Calculated properties

thermal ALD of nickel on Ni(111) from nickelocene, then O₃, then H₂, doses: 10 Pa for 2 s then 100 Pa for 10 s then 100 Pa for 10 s, with 5 s purges | a mean-field microkinetic model on r²SCAN+rVV10//rev-vdW-DF2 (worse than guessing on published processes) (remark: this model missed its lab check; the model has no sink for the precursor's carbon, so any that stays limits growth; the window has gaps) | bottom of the ALD process temperature window, scan of 50–400 °C 75 °C
thermal ALD of Ir on Ir(100) from Ir(C2H4)2Cp, then O3, doses: 10 Pa for 2 s then 100 Pa for 10 s, with 5 s purges | a mean-field microkinetic model on rev-vdW-DF2 (worse than guessing on published processes) (remark: this model missed its lab check; the model has no sink for the precursor's carbon, so any that stays limits growth; the precursor may go on decomposing, so the real window may end far lower; the film may be impure) | bottom of the ALD process temperature window, scan of 50–400 °C 50 °C
thermal ALD of MoSi2 on Mo/Si-terminated tetragonal MoSi2(110) from MoI4, then SiH2I2, doses: 10 Pa for 2 s then 100 Pa for 10 s, with 5 s purges | a mean-field microkinetic model on RPBE//rev-vdW-DF2 (worse than guessing on published processes) (remark: this model missed its lab check; growth from the precursor alone may be false; some by-products' volatility is assumed) | bottom of the ALD process temperature window, scan of 50–400 °C 250 °C | high-temperature end of the ALD window for a scan from 50 to 400 °C 325 °C
thermal ALD of Pt on Pt(111) from MeCpPtMe3, then O₂, doses: 10 Pa for 2 s then 100 Pa for 10 s, with 5 s purges | a mean-field microkinetic model on rev-vdW-DF2 (worse than guessing on published processes) (remark: this model missed its lab check; the model has no sink for the precursor's carbon, so any that stays limits growth; the precursor may go on decomposing, so the real window may end far lower; the film may be impure) | bottom of the ALD process temperature window, scan of 50–400 °C 250 °C